Task: estimate the RPBE//rev-vdW-DF2 result for the reaction Rh(CH2CHCH2)(CO)2(g) + 17/2 O3(g) → Rh(s) + 5 CO2(g) + 2 H2(g) + 17/2 O2(g) + 1/2 H2O(g) (remark: this method missed its lab check, putting depositions too far uphill).
Answer: ΔE_rxn (electronic) -30.27 eV, thermodynamic driving force as ΔG of reaction at 200 °C, each gas at 1 bar -34.36 eV, thermodynamic driving force as ΔG of reaction at 300 °C, each gas at 1 bar -35.18 eV and thermodynamic driving force as ΔG of reaction at 400 °C, each gas at 1 bar -35.99 eV